Simulation summary

[r2SCAN+rVV10] (103)-oriented ordered Ga₀.₈₇₅Al₀.₁₂₅Sb₀.₅As₀.₅ surface (space group P-42m, No. 111): surface energy σ = 0.8 J/m^2
[r2SCAN meta-GGA] ZnSi₃P₂ (space group I-4m2, No. 119): volumetric mass density = 3.02 g/cm³, decomposition energy ΔEd (compound minus competing phases) = 57 meV/atom, cohesive energy Ec = 3.92 eV/atom
[r2SCAN, from the optical spectrum] NaLi3Cu2Sn2 (space group P-4m2): Drude plasma energy ħω_p = 6.09 eV
[r2SCAN meta-GGA] Al₄AuPt (space group P4/mmm, No. 123): heat of formation = -0.7 eV/atom
[r2SCAN+rVV10] SnInAgSe₄ (space group I-4, No. 82): K0 = 33 GPa
[Boltzmann equation in the hybrid HSE06] BeB2O4 (space group Pc), temperature: 300, grain: 20: average lattice thermal conductivity at room temperature from the Boltzmann transport equation (HSE06) = 137.25 W/(m·K), HSE06-BTE phonon thermal conductivity at room temperature, minimised over all directions = 117.23 W/(m·K), ratio of κL along the most conductive direction to that along the least conductive at room temperature (Boltzmann transport, HSE06) = 1.36, HSE06-BTE average phonon linewidth normalized by frequency at room temperature = 0.21 %, fractional contribution of the wave-like channel to κph at room temperature (BTE, HSE06 force constants) = 0.15 %, orientation-averaged phonon thermal conductivity at room temperature for a crystallite size of 20 nm, calculated with the HSE06 hybrid functional = 19.1 W/(m·K)
[Boltzmann equation in r2SCAN] Ga₂AuCuTe₄ (space group Pc, No. 7), temperature: 300: directionally averaged lattice thermal conductivity κL at room temperature from the r2SCAN phonon BTE = 1.15 W/(m·K), r2SCAN BTE phonon thermal conductivity κph in the direction of poorest heat conduction at room temperature = 1.01 W/(m·K), ratio of κL in the most conductive direction to that in the least conductive at room temperature (Boltzmann transport, r²SCAN) = 1.28, ⟨Γ/ω⟩ (phonon BTE, r2SCAN, 300 K) = 3.73 %, r2SCAN BTE coherent share of κ_lat at room temperature = 9.67 %
[DFT (PBEsol)] W₅Ge₃ (space group I4/mcm, No. 140): magnetic moment = 0.0 Bohr magnetons per atom